Calculated properties

Formula & System & Functional & GaCl displacement along the outward normal at t = 21.09 fs [angstrom] & GaCl displacement along the outward normal at t = 42.07 fs [angstrom] & GaCl displacement along the outward normal at t = 66.58 fs [angstrom] & GaCl displacement along the outward normal at t = 102.31 fs [angstrom] & GaCl displacement along the outward normal at t = 151.43 fs [angstrom] & GaCl displacement along the outward normal at t = 205.01 fs [angstrom] \\
\hline
initially adsorbate-free GaAs(110) slab with Cl added at an areal density of 5.9 nm⁻² & recoil ejection of GaCl from the surface, GaCl given 4.296 eV along the outward surface normal as one unit, bound to the surface by 2 Ga-As and 1 Ga-Cl bonds, Ga 1.95 Å beneath the top atom, 1.35 nm² cell, T = 0 K, one MD run & r2SCAN molecular dynamics & 0.580 & 1.07 & 1.52 & 2.01 & 2.52 & 3.03 \\